{"formula": "near-interface C_Si defect in SiO2/4H-SiC(11-20)", "case": "0.6 Å into the amorphous SiO2 from interface 2, at a site bonded to 1 C + 3 O", "xc": "HISS", "remark": "one site in one model; a metastable level in HSE06; the same calculation in HSE06 missed its lab check", "thermodynamic transition level ε(+2/+1) relative to the 4H-SiC valence band maximum [eV]": 0.71, "thermodynamic transition level ε(+1/0) relative to the 4H-SiC valence band maximum [eV]": 0.67}
{"formula": "B atom on the C site of a C dangling bond backed by three Si, near the interface of Al2O3 on 4H-SiC(0001)", "case": "1.1 Å inside 4H-SiC from interface 2, Al2O3/4H-SiC on the (000-1) C face", "xc": "HISS", "remark": "one site in one model; the same calculation in HSE06 missed its lab check", "thermodynamic transition level ε(+1/0) relative to the 4H-SiC valence band maximum [eV]": 0.25, "thermodynamic transition level ε(0/-1) relative to the 4H-SiC valence band maximum [eV]": 2.26, "thermodynamic transition level ε(-1/-2) relative to the 4H-SiC valence band maximum [eV]": 3.10}